| compound | space group | system | method | dNN(Sr–As) at q = 0 [Å] | Sr off-site displacement, q = 0 [Å] | dNN(Sr–As) at q = -1 [Å] | Sr off-site displacement, q = -1 [Å] |
|---|---|---|---|---|---|---|---|
| Al4Sb3As | P-43m | Sr on Al's site, an ordered alloy | DD-RSH-CAM | 2.87 | 0.83 | 2.91 | 0.69 |